1. MgPd7As2Te2 (I4/mmm), Cl substituting for Te, 1 in 4: HSEsol electronic DOS in a window of about ±0.4 eV centered on the Fermi energy 0.354 states/eV per atom
2. Ag9Zn2Al (P4/mmm), neutral vacant silver site (site 1 of 4), 24-atom cell: LDA (remark: doubtful) electronic DOS in a window of about ±0.4 eV centered on the Fermi energy 0.273 states/eV per atom
3. Ti3TaMo8 (Immm), lead-on-molybdenum substitution (next to 9 Mo, 2 Ta and 3 Ti), 1 in 24: HSE electronic DOS in a window of about ±0.4 eV centered on the Fermi energy 0.550 states/eV per atom
4. Sr3TiFe2O9 (P-3m1), neutral vacant oxygen site (next to 1 Fe and 1 Ti), 45-atom cell: optB88-vdW electronic DOS in a window of about ±0.4 eV centered on the Fermi energy 0.241 states/eV per atom, spin polarisation of the electronic states near the Fermi level -39.11 %, net magnetic moment of the simulation cell (spin only) 21.39 μB, largest atomic spin magnetic moment 3.124 μB
5. MnFe6Ge (P-6m2), zinc-on-iron substitution (site 2 of 2), 1 in 18: GGA-PBEsol (remark: doubtful) electronic DOS in a window of about ±0.4 eV centered on the Fermi energy 1.050 states/eV per atom, spin polarisation of the electronic states near the Fermi level -11.40 %, net magnetic moment of the simulation cell (spin only) 15.27 μB, largest atomic spin magnetic moment 2.450 μB
6. Ca3YPt4 (I4/mmm), neutral vacant yttrium site, 32-atom cell: GGA-PBEsol electronic DOS in a window of about ±0.4 eV centered on the Fermi energy 0.311 states/eV per atom
7. HfPd3Te7Se (P3m1), lead-on-palladium substitution (site 3 of 3), 1 in 9: HSE electronic DOS in a window of about ±0.4 eV centered on the Fermi energy 0.293 states/eV per atom
8. nickel polonide (P6_3/mmc), manganese-on-nickel substitution, 1 in 16: GGA-PBEsol electronic DOS in a window of about ±0.4 eV centered on the Fermi energy 0.648 states/eV per atom, spin polarisation of the electronic states near the Fermi level -4.29 %, net magnetic moment of the simulation cell (spin only) 3.524 μB, largest atomic spin magnetic moment 3.325 μB
9. Ca2ZnGa3Al4 (P-4m2), neutral gallium self-interstitial, 30-atom cell: HSE electronic DOS in a window of about ±0.4 eV centered on the Fermi energy 0.227 states/eV per atom
10. La2Ir4AsP3 (P-4m2), Ge substituting for As, 1 in 4: vdW-DF3-opt1 electronic DOS in a window of about ±0.4 eV centered on the Fermi energy 0.494 states/eV per atom
11. HfZrGe2 (R-3m): HSE electronic DOS in a window of about ±0.4 eV centered on the Fermi energy 0.188 states/eV per atom
12. TiRh3 (Pm-3m), Cu substituting for Rh, 16.7% Cu: r2SCAN+SOC electronic DOS in a window of about ±0.4 eV centered on the Fermi energy 0.796 states/eV per atom
13. Fr2KCdF6 (I4/m), sulfur-on-fluorine substitution (site 1 of 2), 1 in 18: HISS (remark: doubtful: the average over energy may be far from the value at the Fermi level itself, and can even change the other way) electronic DOS in a window of about ±0.4 eV centered on the Fermi energy 0.419 states/eV per atom
14. L12 TaRh3, lead-on-tantalum substitution, 1 in 8: LDA electronic DOS in a window of about ±0.4 eV centered on the Fermi energy 0.685 states/eV per atom
15. Ge2BiGaTe5 (R3m): HSE03 electronic DOS in a window of about ±0.4 eV centered on the Fermi energy 0.275 states/eV per atom
16. CuAl2-type AgIn2, cadmium-on-silver substitution, 25% Cd: vdW-DF2 electronic DOS in a window of about ±0.4 eV centered on the Fermi energy 0.501 states/eV per atom